Simulation summary

When Zn(C3H4N2)2(H2O)4²⁺ (aq) (octahedral, singlet, ligand bound by 2 ring N, protonated at ring N ×2; ligand, in any protonation state: imidazole) is calculated with ωB97M-V/SMD//B3LYP-D4 with no outer waters, the lowest Wiberg bond order from Zn to the ligand's ring N is 0.16, the highest Wiberg bond order from Zn to the ligand's ring N is 0.17 and the zinc–water Wiberg bond order (WBO) is 0.09.